Computed values

fluorine interstitial in the subsurface region of tetragonal WSi2(112) (Si-terminated), 4 F adatoms per cell (4.8 nm⁻²), the most weakly bound one moved to its preferred site between 2.15 and 4.3 Å deep while the rest remain adsorbed by BEEF-vdW on rescaled rev-vdW-DF2 geometries (remark: the same calculation in rev-vdW-DF2 missed its lab check on pure metals; metastable, as a structure with a displaced host atom lies lower) → energy relative to F on the surface 6.21 eV
F absorbed interstitially just beneath the TiSi(210) surface with Si/Ti termination, axes b < c < a, the most weakly bound atom of an adsorbed layer of 10.3 F atoms/nm² (10 per cell), with the others left on the surface, most stable site up to 2.15 Å deep by rev-vdW-DF2 (remark: this method missed its lab check on pure metals; metastable, as a structure with a displaced host atom lies over 1 eV lower; reference state: metastable, as a structure with a displaced host atom lies lower) → energy relative to F on the surface 2.29 eV